Calculations on the reaction Ti(cyclo[CCHCHCHCH])* → Ti* + cyclo[CCHCHCHCH]* on Al-terminated γ-TiAl(110) with rev-vdW-DF2 yield a Ti-C distance in the transition state (breaking bond) of 3.93 Å, a magnitude of the transition state's imaginary frequency (rigid slab) of 47 cm-1, a net Bader charge on the adsorbate in the transition state of -1.15 e and a zero-point correction to the forward barrier of -0.05 eV.
With rev-vdW-DF2, we obtain for the reaction Ti(CH3C(CH2)CH3)CpCl2* → TiCpCl2* + CH3C(CH2)CH3* on Al-terminated Al3Ti(110) (remark: the barrier may be far too high, as the path may not begin at the reactant's lowest pose) a Ti-C distance in the transition state (breaking bond) of 2.85 Å, a magnitude of the transition state's imaginary frequency (rigid slab) of 51 cm-1, a net Bader charge on the adsorbate in the transition state of -0.64 e and a zero-point correction to the forward barrier of 0.08 eV.